Computed values

orthorhombic RhGaSiO₅ in Pnnm by r²SCAN → calculated density 4.95 g/cm³, signed distance to the hull of all other phases (positive above) 63 meV atom⁻¹, cohesive energy of the solid 5.40 eV atom⁻¹
monoclinic Nb₃₇Hf₁₂Ge₂₃ in Pm by r²SCAN → net magnetic moment μ 0.00 μB/atom
orthorhombic VGaSiO₅ in Pnma by HSE → calculated VBM–CBM gap 3.30 eV
MoSi2-type Ni₂Ta by GGA-PBEsol → net magnetic moment μ 0.00 μB/atom